Simulation summary

Formula & Symmetry & System & Theory & Remark & Result \\
\hline
rutile GeO2 & P42/mnm & Pt on Ge's site, charge +1, spin 1/2, about D2h symmetry, nucleus: Pt with 6 O at 1.91 to 1.95 Å, part of the defect and with the most spin & r2SCAN on HSE06 geometries & transition-metal guests' couplings missed their lab check; the orbital term is left out, and may be large; in a test radical the isotropic part was over 25% off the all-electron value & anisotropic ¹⁹⁵Pt hyperfine coupling constant b (A∥ = a + 2b) -159 MHz \\
MoN & Pnma & dissolved Nb, rich limits set by the pure elements or spontaneous vacancies, ignoring other compounds & PBEsol on r2SCAN geometries & not checked against measurements; the perfect host can distort, which makes this less sure; this route is in doubt & equilibrium activation energy for diffusion by the interstitial mechanism, relative to its most stable site (Mo-rich limit) 10.96 eV; equilibrium activation energy for diffusion by the interstitial mechanism, relative to its most stable site (N-rich limit) 12.03 eV \\
m-hafnia & - & Mg_Hf-Si_Hf pair, charge -1, spin 1/2, about C1 symmetry, nucleus: Hf with 7 O at 2.06 to 2.24 Å, 3.06 Å from the atom with the most spin & DD-PBE0 on HSE06 geometries & this charge is never the stable one & spin density integrated over the atom's Voronoi cell -0.004 electrons \\
TiN(100) (clean surface) & - & C atom (bonded to 3 F, and to Ti of the surface) of intact adsorbed CF3, coverage 0.86 × 10¹⁴ cm⁻² & r2SCAN ΔSCF on r2SCAN+rVV10 geometries & its lab check passed, but had no case like this & EB(C 1s) (EF = 0, calibrated to one experimental line) 289.63 eV \\
TiN(111)/orthorhombic Hf0.5Zr0.5O2/TiN(111) stack with 5.6 additional O atoms per nm² & - & Hf atom (bonded to 1 N at 2.01 Å and 6 O at 2.10 to 2.38 Å; bonded to the added N; 2.9 Å into the orthorhombic Hf0.5Zr0.5O2 from the electrode's outer plane that the polarization points towards) at N on O's site (4.0 Å into the orthorhombic Hf0.5Zr0.5O2 from the electrode's outer plane that the polarization points towards) in a stack & LAK ΔSCF on r2SCAN geometries & atoms' shifts narrowly missed their lab check; one small model of the interface; the oxide has a head-to-head domain wall; without the defect, a final state screened by an electron from the metal, up to 1 eV under the poorly screened one; a final state screened by an electron from the metal, up to 1 eV under the poorly screened one; the frozen core made Hf's shifts 21% too large in test molecules & defect-induced shift in the Hf 4f binding energy of the same atom -0.11 eV \\
gaseous Sb(NHMe)3 & - & name: tris(methylamido)antimony & G0W0@ωB97X-D3(BJ)//ωB97X-D3(BJ) & not checked against measurements & BE of occupied level 8 (levels counted from the highest, degeneracies grouped) 13.7 eV; BE of occupied level 9 (levels counted from the highest, degeneracies grouped) 14.1 eV; BE of occupied level 10 (levels counted from the highest, degeneracies grouped) 14.5 eV; BE of occupied level 11 (levels counted from the highest, degeneracies grouped) 14.8 eV; BE of occupied level 12 (levels counted from the highest, degeneracies grouped) 15.5 eV; BE of occupied level 13 (levels counted from the highest, degeneracies grouped) 16.2 eV \\
(-111)-oriented monoclinic ZrO2 after surface hydroxylation (4.5 × 10¹⁴ OH/cm² in bridging sites) & - & surface Zr atom (bonded to 6 O, and to Cl of the adsorbate; 1.6 Å below the adsorbate-free surface's top heavy atom) beside the adsorbed product of the step O-H* + SiH2Cl2 → O-SiH2Cl* + HCl, coverage 0.75 × 10¹⁴ cm⁻² & PBEsol ΔSCF on r2SCAN+rVV10 geometries & its lab check passed, but had no case like this; its calibration, in a metal, may not carry over; the product may have lower forms; less sure for a transition metal in a compound & binding energy Eb of the zirconium 3d5/2 level with respect to the vacuum level of the surface without adsorbates (calibrated to one measured line) 185.80 eV \\
titanium-doped Hf0.25Zr0.75O2, antipolar orthorhombic phase (Pbca), dopant concentration 3.12% of cation sites & - & relaxed lattice parameters and positions (zero stress), one Zr24Hf7TiO64 SQS, no configurational averaging & DFT-LDA & not checked against measurements & shortest axis of the pseudocubic unit cell 4.967 Å; intermediate edge length of the pseudocubic cell 5.016 Å; long-axis lattice parameter of the pseudocubic cell 5.195 Å \\
F(ads) layer on the stepped Ir(211) surface & - & 9.6 × 10¹⁴ F atoms/cm² & rev-vdW-DF2 & this method missed its lab check on pure metals & mean adsorption energy per adsorbed F atom with respect to gaseous HF minus 0.5 H2, negative = exothermic 0.03 eV \\
amorphous phase of In-Ga-Zn-O with 1:1:2 cation stoichiometry & - & Ga atom (bonded to 4 O; 3.76 Å from the defect) at interstitial H (charge -1; as a hydroxyl; nearest metals Zn at 2.4 Å, Zn at 2.5 Å, Zn at 2.5 Å, Ga at 2.5 Å and Zn at 2.9 Å) & HSE06 on r2SCAN geometries & such values missed their lab check; a learned potential made the glass; it may ionize in a larger cell; metals trap two of the electrons, and in HSE06 such forms are almost never as stable as charge +1 & nuclear quadrupole coupling constant C_Q of ⁷¹Ga -10.5 MHz \\
SiH3SiHSiH3 adsorbed on Si-terminated CoSi2(111) precovered with 1.8 PF3 per nm² & - & 1.12 nm² cell & rev-vdW-DF2 & an adsorbed state may be short-lived & d_min(Si–Co), adsorbate Si to surface Co 2.38 Å; shortest silicon-silicon bond from adsorbate to surface 2.76 Å; longest Si-H bond length in the adsorbate 1.51 Å; d_max(Si-Si) within the adsorbate 2.39 Å \\
1T-hafnium disulfide & P-3m1, #164 & Ru_i defect & DD-RSH-CAM & a lower state may be missing; a further charge may be stable; this method missed its lab check & highest stable charge state 2 e \\
the aqueous cleavage of the Si-Si bond of SiH(SiH3)2-SiH3 (a cluster model of silicon) by OH⁻ & - & 6 further explicit waters, etchant at 1 mol/L, associative path & LC-ωPBE-D3(BJ)/SMD//B3LYP-D4 & this method missed its lab check & G(product complex) − G(separated reactants) at 25 °C -47.4 kJ/mol \\
amorphous Ga-Zn oxide (Ga:Zn = 1:2) & - & O atom (bonded to 1 Ga and 3 Zn; 3.63 Å from the defect) at interstitial H (charge -1; as a hydroxyl; nearest metals Zn at 2.5 Å, Zn at 2.6 Å, Ga at 2.7 Å, Zn at 2.7 Å and Ga at 2.7 Å) & LAK on r2SCAN geometries & such values missed their lab check; a learned potential made the glass; metals trap two of the electrons, and in HSE06 such forms are almost never as stable as charge +1; includes a lasting rearrangement of the glass & ¹⁷O C_Q 3.15 MHz \\
zinc-blende indium phosphide & - & H_i-H_i pair, charge 0, D2d symmetry, local vibrational mode: the highest of 3, mainly a stretch of H-H & HSE06 at r2SCAN's lattice & - & harmonic vibrational frequency (64-site supercell, single k-point) 4167 cm⁻¹ \\
Sc diffusion in bulk fcc Rh & - & - & RPBE & the same calculation in r2SCAN missed its lab check & migration energy of the Sc–vacancy pair on Rh sites 1.66 eV \\